| Crystal | Symmetry | Case | Functional | Atomic volume [A^3/atom] |
|---|---|---|---|---|
| Fe2Cr2O9 | C2/m | - | r²SCAN+U+rVV10 | 14.9 |
| Mo2O2BrCl5 | P21 | - | r²SCAN+U+rVV10 | 23.0 |
| Fe2 Ga2 Ge3 | Pnma | - | DFT-r2SCAN | 15.6 |
| In2 Si2 Sn3 | P1 | ISPIN = 1 | DFT-r2SCAN | 28.8 |